Calculated properties

Calculations on the YTaO4(−111)–Pt(001) interface with r2SCAN+rVV10 (remark: this method failed a lab check: a work of adhesion's change between two substrates) yield an interfacial work of separation of 1.12 J/m², a work of adhesion Wad (at most 2γ_metal) of 1.12 J/m² and a Young contact angle θY of 124 deg.
Calculations on cubic PbS(100)/cubic CaSe(100), fit 2 with r2SCAN+rVV10 yield an interfacial work of separation of 0.421 J/m², a shortest interfacial contact distance of 3.06 Å and an interface dipole potential step ΔV of 0.144 eV.
Calculations on orthorhombic ZrGe(110)/orthorhombic InI(111) with r2SCAN+rVV10 (remark: this method failed a lab check: work of separation) yield an interfacial work of separation of 1.04 J/m².
With r2SCAN+rVV10, we obtain for P42/nmc HfO2(001) on I222 Ag2BaSnS4(001) an interfacial work of separation of 0.550 J/m², a shortest interfacial contact distance of 2.31 Å and an interface dipole potential step ΔV of 0.340 eV.
Calculations on cubic CaO(100)/trigonal CaMg2Bi2(0001) with r2SCAN+rVV10 yield an interfacial work of separation of 0.813 J/m², a shortest interfacial contact distance of 2.02 Å and an interface dipole potential step ΔV of -1.50 eV.
With r2SCAN+rVV10, we obtain for P-3m1 TiTe2(0001) on Cmcm V2B3(111) an interfacial work of separation of 0.886 J/m², a shortest interfacial contact distance of 2.28 Å and a contact potential difference Φ(film) − Φ(substrate) of 0.0907 eV.
With r2SCAN+rVV10, we obtain for cubic Na(110)/orthorhombic CdUO4(010) (remark: this method failed a lab check: work of separation) an interfacial work of separation of 1.31 J/m².
Calculations on P42/nmc ZrO2(100) on C2/m SrBi2O4(100) with r2SCAN+rVV10 yield an interfacial work of separation of 0.908 J/m², a shortest interfacial contact distance of 2.24 Å and an interface dipole potential step ΔV of 0.822 eV.